Computed values

Ti2Rb2O5 in #12 (gap: G0W0) was studied in the Bethe-Salpeter equation (on r2SCAN's bands), where its BSE binding energy of the lowest singlet exciton equals 1.901 eV, its splitting between the lowest singlet and the lowest bright exciton equals 267 meV, its splitting between the lowest singlet and the first non-dark singlet equals 0.000 meV, its total oscillator strength per unit volume of the lowest-energy bright exciton equals 0.24 per nm³ and its oscillator strength of the first bright exciton along its strongest polarization direction equals 0.7 per nm³.